With DFT-HSE06, we obtain for BaPdNiZn (11-20) (space group R3m, No. 160) (slab thickness = 6.5 Å) an electronic DOS in a window of about ±0.2 eV centered on the Fermi energy of 0.469 states/eV per atom.
Calculations on ZrNbAlC (11-20) (space group P-3m1, No. 164) (slab thickness = 8.0 Å) with DFT-PBEsol yield an electronic DOS in a window of about ±0.2 eV centered on the Fermi energy of 0.668 states/eV per atom.
With mBEEF, we obtain for Sc5AsSe5 (100) (space group C2/m, No. 12) (slab thickness = 11.4 Å) an electronic DOS in a window of about ±0.2 eV centered on the Fermi energy of 0.535 states/eV per atom.
Calculations on TiSe (110) (space group Pnma, No. 62) (slab thickness = 9.0 Å) with rev-vdW-DF2 yield an electronic DOS in a window of about ±0.2 eV centered on the Fermi energy of 0.998 states/eV per atom.
With TM, we obtain for the (100) surface of RhAs (space group Pnma) (14.1 Å film) an electronic DOS in a window of about ±0.2 eV centered on the Fermi energy of 0.561 states/eV per atom.
Calculations on the (110) surface of NiAu4 (space group I4/m) (4.5 Å film) with AM05 (remark: doubtful: the average over energy may be far from the value at the Fermi level itself, and can even change the other way) yield an electronic DOS in a window of about ±0.2 eV centered on the Fermi energy of 0.884 states/eV per atom.
With DFT-r2SCAN, we obtain for a (111) film of Sr2Rh (thickness: approx. 8 Å) an electronic DOS in a window of about ±0.2 eV centered on the Fermi energy of 1.014 states/eV per atom.
Calculations on Co2PtAl3 (101) (space group P4/mmm, No. 123) (slab thickness = 10.7 Å) with optB86b-vdW yield an electronic DOS in a window of about ±0.2 eV centered on the Fermi energy of 0.536 states/eV per atom.
With TM, we obtain for a (010) film of Ta3Al (thickness ≈ 10 Å, indices referred to the ordered cell, In substituted for the outermost Al) an electronic DOS in a window of about ±0.2 eV centered on the Fermi energy of 0.956 states/eV per atom.
Calculations on TaW2Mo (space group F-43m, No. 216) with DFT-r2SCAN yield an electronic DOS in a window of about ±0.2 eV centered on the Fermi energy of 0.395 states/eV per atom and an average Fermi velocity of 8.075 10⁵ m/s.
Calculations on Y3Co2Ni (110) (space group P4/mmm, No. 123) (slab thickness = 9.4 Å) with r²SCAN+rVV10 yield an electronic DOS in a window of about ±0.2 eV centered on the Fermi energy of 0.645 states/eV per atom, a DOS spin polarization near EF of -8.97 % and a largest atomic spin magnetic moment of 1.529 μB.
With DFT-r2SCAN, we obtain for MgNi2Al (110) (space group P4/mmm, No. 123) (slab thickness = 4.1 Å) an electronic DOS in a window of about ±0.2 eV centered on the Fermi energy of 0.752 states/eV per atom.
Calculations on BaCu2Al (010) (space group Pmmn, No. 59) (slab thickness = 10.4 Å) with vdW-DF2 (remark: doubtful) yield an electronic DOS in a window of about ±0.2 eV centered on the Fermi energy of 0.668 states/eV per atom.
With rMS-RPBEl, we obtain for TaSn (001) (space group P213, No. 198) (slab thickness = 10.8 Å) an electronic DOS in a window of about ±0.2 eV centered on the Fermi energy of 0.484 states/eV per atom.
Calculations on NbCoP (100) (space group Pnma, No. 62) (slab thickness = 6.1 Å) with HSEsol yield an electronic DOS in a window of about ±0.2 eV centered on the Fermi energy of 0.323 states/eV per atom.
Calculations on TiPtSi2 (010) (space group Pmn21, No. 31) (slab thickness = 16.7 Å) with DFT-HSE06 yield an electronic DOS in a window of about ±0.2 eV centered on the Fermi energy of 0.404 states/eV per atom.
With rev-vdW-DF2, we obtain for a (100) film of Sc2Se (thickness: approx. 7 Å) an electronic DOS in a window of about ±0.2 eV centered on the Fermi energy of 1.110 states/eV per atom.
With DFT-r2SCAN, we obtain for VMn2Ga (110) (space group Fm-3m, No. 225) (slab thickness = 4.1 Å) (remark: doubtful) an electronic DOS in a window of about ±0.2 eV centered on the Fermi energy of 0.645 states/eV per atom, a DOS spin polarization near EF of -31.75 % and a largest atomic spin magnetic moment of 3.838 μB.
With DFT-r2SCAN, we obtain for a (10-10) film of ScPd2Sn (about 12 Å thick (on the ordered crystal's own axes), with Ag for the outermost Pd) an electronic DOS in a window of about ±0.2 eV centered on the Fermi energy of 0.565 states/eV per atom.
Calculations on InSn (space group Pmmn) with DFT (LDA) yield an electronic DOS in a window of about ±0.2 eV centered on the Fermi energy of 0.469 states/eV per atom and an average Fermi velocity of 10.79 10⁵ m/s.
With rMS-RPBEl, we obtain for MgHf2Ni4Al (space group P-3m1, No. 164) an electronic DOS in a window of about ±0.2 eV centered on the Fermi energy of 0.618 states/eV per atom.
With v2-sregTM, we obtain for ScZrPSe (11-20) (space group R3m, No. 160) (slab thickness = 7.3 Å) an electronic DOS in a window of about ±0.2 eV centered on the Fermi energy of 0.629 states/eV per atom.
Calculations on Co2AgSn4 (space group R-3m, No. 166) with DFT-r2SCAN yield an electronic DOS in a window of about ±0.2 eV centered on the Fermi energy of 0.507 states/eV per atom.
Calculations on Rb2RuCl4Br2 (space group I4/mmm) with DFT-r2SCAN (remark: doubtful: the run may have ended in a false, metastable or unconverged electronic or spin state) yield an electronic DOS in a window of about ±0.2 eV centered on the Fermi energy of 0.476 states/eV per atom and a DOS spin polarization near EF of -100 %.
With HSEsol, we obtain for the (11-20) surface of RhCoPt2 (space group R-3m) (6.7 Å film) an electronic DOS in a window of about ±0.2 eV centered on the Fermi energy of 0.348 states/eV per atom, a DOS spin polarization near EF of -28.74 % and a largest atomic spin magnetic moment of 2.387 μB.
With DFT-PBEsol, we obtain for CrRh3 (311) (space group Pm-3m, No. 221) (slab thickness = 4.5 Å) an electronic DOS in a window of about ±0.2 eV centered on the Fermi energy of 1.225 states/eV per atom, a DOS spin polarization near EF of 20.04 % and a largest atomic spin magnetic moment of 0.917 μB.
With DFT-PBEsol, we obtain for Ti3ZnAl2 (101) (space group P4/mmm, No. 123) (slab thickness = 10.8 Å) an electronic DOS in a window of about ±0.2 eV centered on the Fermi energy of 1.044 states/eV per atom.
Calculations on RhPd (space group P-3m1) with TM yield an electronic DOS in a window of about ±0.2 eV centered on the Fermi energy of 1.934 states/eV per atom and an average Fermi velocity of 2.629 10⁵ m/s.
With DFT-HSE06, we obtain for Fe3Ni (space group R-3m) an electronic DOS in a window of about ±0.2 eV centered on the Fermi energy of 0.349 states/eV per atom, a DOS spin polarization near EF of -37.17 % and a largest atomic spin magnetic moment of 3.065 μB.
Calculations on a sheet of GaAl3N3Sb (space group P3m1, No. 156) (1 monolayer) with rVV10 (remark: doubtful) yield an electronic DOS in a window of about ±0.2 eV centered on the Fermi energy of 0.218 states/eV per atom.
Calculations on WVO4 (010) (space group Pmn21, No. 31) (slab thickness = 9.4 Å) with DFT-PBEsol yield an electronic DOS in a window of about ±0.2 eV centered on the Fermi energy of 0.359 states/eV per atom, a DOS spin polarization near EF of 55.27 % and a largest atomic spin magnetic moment of 1.346 μB.
With DFT-r2SCAN, we obtain for BaIr2Sn2 (101) (space group I4/mmm, No. 139) (slab thickness = 8.3 Å) an electronic DOS in a window of about ±0.2 eV centered on the Fermi energy of 0.380 states/eV per atom.